Within HSE06 (partly with r2SCAN force constants) + T-matrix and Boltzmann transport, the Hf_Si defect in 3C-SiC [F-43m] (neutral, defect concentration 1 × 10²⁰ cm⁻³) (remark: the same calculation in r2SCAN missed its lab check; from a small supercell, whose images affect the defect strongly) is found to have a mean phonon-defect scattering rate (2 THz) of 4.5 ns⁻¹, a mean phonon-defect scattering rate (3 THz) of 140 ns⁻¹, a mean phonon-defect scattering rate (4 THz) of 600 ns⁻¹, a mean phonon-defect scattering rate (6 THz) of 89 ns⁻¹, a mean phonon-defect scattering rate (8 THz) of 87 ns⁻¹ and a mean phonon-defect scattering rate (12 THz) of 68 ns⁻¹.
Within HSE06 (partly with r2SCAN force constants) + T-matrix and Boltzmann transport, the B_Mg defect in MgO (neutral, off-center B, 1 unpaired electron, defect concentration 1×10²⁰ cm⁻³) (remark: the same calculation in r2SCAN missed its lab check; leaves out scattering by the defect's spin or reorientation) is found to have a mean phonon-defect scattering rate (2 THz) of 0.65 ns⁻¹, a mean phonon-defect scattering rate (3 THz) of 3.4 ns⁻¹, a mean phonon-defect scattering rate (4 THz) of 12 ns⁻¹, a mean phonon-defect scattering rate (6 THz) of 130 ns⁻¹, a mean phonon-defect scattering rate (8 THz) of 150 ns⁻¹ and a mean phonon-defect scattering rate (12 THz) of 190 ns⁻¹.